Crystal  Case  Method  Remark  ε(0/-1) − E_VBM at ΔV/V = -1.5% (hydrostatic) [eV]  ε(0/-1) − E_VBM at ΔV/V = +1.5% (hydrostatic) [eV]  ε(0/-1) − E_VBM at -2% biaxial (001) strain [eV]  (0/-1) charge transition level above the VBM at -1% strain under uniaxial stress along [100], most favorable defect orientation [eV]  (0/-1) charge transition level above the VBM at +1% strain under uniaxial stress along [100], most favorable defect orientation [eV]
4H-silicon carbide  N–vacancy defect pair (NC–VC), lowest-energy configuration for each charge state  HSE06  not checked against measurements  2.169  2.126  2.192  2.081  2.045